We ran r2SCAN+D3(BJ) on Mo2VWS8 [P-6m2, #187] and found that its N(E) within ~0.4 eV of E<sub>F</sub> is 0.099 states/eV per atom, its spin polarization P close to the Fermi level is -49.71 % and its max. atomic spin moment m<sub>s</sub> is 0.946 μB.

We ran SOGGA11 on Hf3SeS2 [Cmcm] and found that its N(E) within ~0.4 eV of E<sub>F</sub> is 0.349 states/eV per atom, its VRH shear modulus G is 82.37 GPa, its modulus of elasticity (Hill average) is 207.6 GPa, its highest zone-center phonon frequency of the computed cell is 306.8 cm⁻¹, its HfSe–HfS mixing energy (P63/mmc endmembers as reference) is 17.73 meV atom⁻¹ and its ν<sub>VRH</sub> is 0.260.

We ran PBEsol on BaCaMg2 [C2/m] and found that its N(E) within ~0.4 eV of E<sub>F</sub> is 0.897 states/eV per atom.

We ran r2SCAN on Cu3InFe2S6 [C2] (remark: not the ground state) and found that its N(E) within ~0.4 eV of E<sub>F</sub> is 0.438 states/eV per atom, its spin polarization P close to the Fermi level is -22.61 % and its max. atomic spin moment m<sub>s</sub> is 3.491 μB.

We ran r2SCAN+rVV10 on ordered CoNiAs<sub>0.75</sub>P<sub>0.25</sub> [I4mm] (remark: doubtful: the average over energy may be far from the value at the Fermi level itself, and can even change the other way) and found that its N(E) within ~0.4 eV of E<sub>F</sub> is 0.442 states/eV per atom.

We ran LDA on WRe2O8 [P-3m1] and found that its N(E) within ~0.4 eV of E<sub>F</sub> is 0.340 states/eV per atom.

When ordered ZrPtSe<sub>3.5</sub>Te<sub>0.5</sub> [P3m1] is calculated with LDA, the N(E) within ~0.4 eV of E<sub>F</sub> is 0.261 states/eV per atom.

We ran HSE06 on Ru<sub>2</sub>LaP<sub>2</sub> [Fmmm] and found that its N(E) within ~0.4 eV of E<sub>F</sub> is 0.370 states/eV per atom and its highest zone-center phonon frequency of the computed cell is 408.0 cm⁻¹.

When Pt<sub>6</sub>TaSi<sub>4</sub> [P-6m2] is calculated with optB88-vdW, the N(E) within ~0.4 eV of E<sub>F</sub> is 0.471 states/eV per atom.

We ran r2SCAN on SnTiNb<sub>2</sub>S<sub>8</sub> [P-1] (+1.5% uniaxial strain along [001]) and found that its N(E) within ~0.4 eV of E<sub>F</sub> is 0.418 states/eV per atom.

When RhCoCs<sub>2</sub>S<sub>4</sub> [Imm2] is calculated with AM05, the N(E) within ~0.4 eV of E<sub>F</sub> is 0.715 states/eV per atom, the spin polarization P close to the Fermi level is -21.19 % and the max. atomic spin moment m<sub>s</sub> is 1.072 μB.

We ran revTPSS on Cu2GeS3 [P31m] and found that its N(E) within ~0.4 eV of E<sub>F</sub> is 0.382 states/eV per atom.

When Pt2SiGe3 [Pn-3m] is calculated with r2SCAN, the N(E) within ~0.4 eV of E<sub>F</sub> is 0.339 states/eV per atom, the highest zone-center phonon frequency of the computed cell is 274.5 cm⁻¹ and the PtSi<sub>2</sub>–PtGe<sub>2</sub> mixing energy (Fm-3m endmembers as reference) is 25.58 meV atom⁻¹.

When Co<sub>2</sub>CeP<sub>2</sub> [I4/mmm] is calculated with optB86b-vdW, the N(E) within ~0.4 eV of E<sub>F</sub> is 1.310 states/eV per atom, the spin polarization P close to the Fermi level is -10.53 % and the max. atomic spin moment m<sub>s</sub> is 0.636 μB.

When YAgAl [P-6m2] is calculated with WC, the N(E) within ~0.4 eV of E<sub>F</sub> is 0.627 states/eV per atom.

We ran BEEF-vdW on NiLiPd<sub>6</sub>Pt<sub>4</sub> [I4/mmm] and found that its N(E) within ~0.4 eV of E<sub>F</sub> is 1.395 states/eV per atom, its spin polarization P close to the Fermi level is -18.43 % and its max. atomic spin moment m<sub>s</sub> is 0.903 μB.

When Fe<sub>3</sub>N<sub>2</sub> [I4/mmm] (+0.75% uniaxial strain along [100]) is calculated with WC (remark: not the ground state), the N(E) within ~0.4 eV of E<sub>F</sub> is 1.175 states/eV per atom and the max. atomic spin moment m<sub>s</sub> is 2.417 μB.

We ran AM05 on Sr3NbSn2O9 [P-3m1] (on the lattice of Ba3NbSn2O9) and found that its N(E) within ~0.4 eV of E<sub>F</sub> is 0.132 states/eV per atom.

We ran HSE06 on hcp scandium [P6<sub>3</sub>/mmc] and found that its N(E) within ~0.4 eV of E<sub>F</sub> is 1.403 states/eV per atom.

When V<sub>3</sub>Ti<sub>3</sub>C<sub>4</sub>Si<sub>2</sub> [P3m1] is calculated with vdW-DF-cx, the N(E) within ~0.4 eV of E<sub>F</sub> is 0.413 states/eV per atom.

When Nb3MoS5Se3 [P3m1] is calculated with rVV10, the N(E) within ~0.4 eV of E<sub>F</sub> is 0.575 states/eV per atom, the VRH shear modulus G is 22.48 GPa, the modulus of elasticity (Hill average) is 58.68 GPa, the second-order elastic constant C<sub>11</sub> is 156.9 GPa, the second-order elastic constant C<sub>12</sub> is 53.26 GPa and the second-order elastic constant C<sub>13</sub> is 11.20 GPa.

We ran HSE06 on In<sub>2</sub>GeSTe<sub>2</sub> [Fmm2] and found that its N(E) within ~0.4 eV of E<sub>F</sub> is 0.355 states/eV per atom.

We ran PBEsol on ordered RuAl<sub>0.5</sub>Ga<sub>0.5</sub> [P4/mmm] and found that its N(E) within ~0.4 eV of E<sub>F</sub> is 0.795 states/eV per atom, its VRH shear modulus G is 110.3 GPa, its modulus of elasticity (Hill average) is 284.5 GPa, its highest zone-center phonon frequency of the computed cell is 351.2 cm⁻¹, its RuAl–RuGa mixing energy (Pm-3m endmembers as reference) is -6.277 meV atom⁻¹ and its ν<sub>VRH</sub> is 0.290.

When In<sub>6</sub>Cd<sub>2</sub>ZnY<sub>3</sub> [C2/m] is calculated with r2SCAN, the N(E) within ~0.4 eV of E<sub>F</sub> is 0.340 states/eV per atom, the highest zone-center phonon frequency of the computed cell is 181.7 cm⁻¹ and the YZnIn<sub>2</sub>–YCdIn<sub>2</sub> mixing energy (P4/mmm endmembers as reference) is 3.230 meV atom⁻¹.